harmonic transition-state theory on optB88-vdW//rev-vdW-DF2 predicts that the reaction Mo((CH3)3CN)2Cl2* → Mo(CH3C(CH2)(CH3)N)((CH3)3CN)Cl2* + H* on Mo(110) precovered with 9.1 CO per nm² (1.75 nm² cell) (remark: the same calculation in rev-vdW-DF2 missed its lab check on clean surfaces' barriers; the surface itself rearranges; the layer rearranges into a higher form than its reference, and a lower one may exist; any barrier to entering the layer is left out; may be too fast, as any rise to the separated fragments isn't counted) has a log₁₀ of the reaction probability per gas-surface collision at 300 °C, without blocking by the layer of 0.0.
LAK on r²SCAN geometries predicts that an O atom (bonded to 3 In at 2.09 to 2.11 Å) in amorphous oxide with a metal composition of In:Ga:Zn = 4:1:1 (quenched sample no. 5, free of defects) (remark: such values missed their lab check; a learned potential made the glass) has a ¹⁷O quadrupolar coupling constant C_Q of 4.15 MHz.
GGA-PBEsol predicts that interstitial Sb in monoclinic ZrO2 [P21/c] (in the lowest form on its migration path) (remark: a rival form or path lies close; not checked against measurements) has a lowest principal value of the elastic dipole tensor for q = -1, EF = E_VBM (positive = expansive) of 22.2 eV, an intermediate principal value of the elastic dipole tensor (positive = expansive) for charge state -1, Fermi level at the VBM of 27.7 eV and a most positive principal value of the elastic dipole tensor for charge state -1, Fermi level pinned at the VBM (positive for an expansive defect) of 29.1 eV.
r²SCAN on r²SCAN+rVV10 geometries gives Sb-doped 2H-MoSe₂ (P63/mmc, 6.25% of Se sites substituted, 2.0×10²¹ cm⁻³) (non-SOC calculation, bulk layered phase, ordered array of charge-neutral dopants, undoped lattice constants from r2SCAN+rVV10) (remark: the same calculation in HSE06 missed its lab check) a rigid-band c-axis hole optical mass of the dopant-free host at the same carrier concentration of 1.53 m0 and a m_opt,⊥c of the pristine host under rigid-band hole doping to the same carrier concentration of 0.905 m0.